DFT results

r²SCAN+rVV10 predicts that C16H12CdN6O4 [C2/c] has a hole mass (at 20° from [101]) of 6.1 m_e and a hole mass (along b) of 22 m_e.
r²SCAN+rVV10 gives Cs2NaTl3Br6 [C2/m, no. 12] a hole mass (at 17° from the normal to the ab plane) of 2.4 m_e, a hole mass (along b) of 2.6 m_e and a hole mass (at 17° from a) of 3.0 m_e.
r²SCAN+rVV10 predicts that C19H38O7 [P1, no. 1] has a hole mass (at 12° from [1−10]) of 4.6 m_e and a hole mass (at 2° from [110]) of 8.1 m_e.
r²SCAN+rVV10 predicts that Ag2CdSnS4 [Pc, no. 7] has a hole mass (along b) of 1.0 m_e, a hole mass (at 5° from the normal to the ab plane) of 1.4 m_e and a hole mass (at 5° from a) of 1.6 m_e.